Computed values

formula & space group & system & measured & theory & remark & total magnetic moment per atom [μB/atom] \\
\hline
monoclinic Cd₂Mn₃O₈ & C2/m & - & - & WC & - & 0.69 \\
CoPtNi & P3m1 & - & - & LDA & - & 0.87 \\
orthorhombic iron(III) tantalate & Cmm2 & - & - & LAK & not the ground state & 0.83 \\
CoNi4Cu5 & P-6m2 & at 20 GPa & - & revPBE & - & 0.15 \\
Ag2CoAl & P3m1 & at 2.5 GPa & - & r²SCAN & - & 0.39 \\
Ca2TiCrO6 & P4/mmm & - & - & GGA-PBEsol & - & 0.20 \\
tetragonal KFe₂Sb₂ & I4/mmm & - & - & SCAN & - & 0.87 \\
hexagonal SbVSe₄ & P6₃/mmc & -3.6% biaxial strain in the (0001) plane & - & LDA & - & 0.10 \\
hexagonal Co₂InFeO₅ & P6₃/mmc & - & - & PBE+U & - & 0.00 \\
CdCuGeSiO6 & R3 & - & - & r²SCAN & - & 0.10 \\
tetragonal YMn₈Zn₃ & I4₁/amd & - & - & GGA-PBE & - & 0.43 \\
tetragonal Fe₂Co₃Pt₃ & P-4m2 & +0.8% biaxial strain in the (001) plane & - & AM05 & - & 1.49 \\
TbTe & I4/mmm & - & - & GGA-PBE & not the ground state & 0.00 \\
tetragonal FeCo₂Ni & I4/mmm & - & - & BLYP & - & 1.62 \\
CuCo2CrO4 & C2/m & -0.5% biaxial strain in the (001) plane & - & LDA & - & 0.51 \\
CoCuAl2 & P4/mmm & at 4 GPa & - & GGA-PBE & - & 0.11 \\
H12CrAs4Cl2I & C2/m & - & - & GGA-PBEsol & - & 0.15 \\
hexagonal VNbTe₄ & P-6m2 & at 4 GPa & - & LDA & - & 0.12 \\
rhombohedral Fe₅CuSe₆ & R-3 & - & - & GGA-PBE & - & 0.84 \\
PdNi & P-3m1 & -3% biaxial strain in the (0001) plane & - & GGA-PBE & - & 0.46 \\
MoFeIr2B2 & Pmn21 & - & - & PW91 & - & 0.36 \\
monoclinic MnFeAs₂O₆ & Cm & - & - & LAK & - & 0.88 \\
cubic V₃O₄ & Fd-3m & on the lattice of Fe3O4 & - & optB86b-vdW & - & 0.27 \\
cubic copper thiochromite & Fd-3m & started as I41/amd & saturation moment per atom 0.654 μB (spinel, 4 K) & GGA-PBEsol & - & 0.72 \\
trigonal VWSb₂ & P-3m1 & - & - & GGA-PBEsol & - & 0.25 \\
Mn3WP2As2 & Pm & +2.4% biaxial strain in the (001) plane & - & LDA & - & 0.67 \\
Ca2TiMnBi4 & P-4m2 & - & - & r²SCAN & doubtful & 0.35 \\
orthorhombic Ti₃VO₈ & Cmmm & +1.2% biaxial strain in the (100) plane & - & GGA-PBEsol & - & 0.08 \\
Rb4MnO4 & P-1 & - & - & r²SCAN & - & 0.33 \\
orthorhombic Fe₂SSe & C222 & - & - & r²SCAN & - & 0.00 \\
tetragonal Sc₂CoGa₈ & P4/mmm & - & - & GGA-PBE & - & 0.00 \\
orthorhombic EuOs₂Si₂ & Fddd & - & - & PBE+U & - & 1.40 \\